DFT results

1. tetragonal BiCa₄OP [I4mm, no. 107]: PBEsol (remark: doubtful) one-third of the trace of the high-frequency dielectric tensor 9.462, directionally averaged long-wavelength refractive index 3.076
2. cubic O₈TiZn₆ [Fm3̄m, no. 225], +1.5% [111] uniaxial strain: r2SCAN+D3(BJ)-ATM one-third of the trace of the high-frequency dielectric tensor 4.715, directionally averaged long-wavelength refractive index 2.171, birefringence n_∥ − n_⊥ relative to the optic axis 0.015
3. triclinic CuO₆Sc₃ [P1̄, no. 2], +3% biaxial strain parallel to (010): r2SCAN (remark: doubtful) one-third of the trace of the high-frequency dielectric tensor 6.065, directionally averaged long-wavelength refractive index 2.463
4. monoclinic CaO₈Sn₃Sr [Cm, no. 8]: PBEsol one-third of the trace of the high-frequency dielectric tensor 3.749, directionally averaged long-wavelength refractive index 1.936